Hf8Zr4Al3Ga (Fmm2, orthorhombic)
functional: r²SCAN
energy of formation: -0.16 eV per atom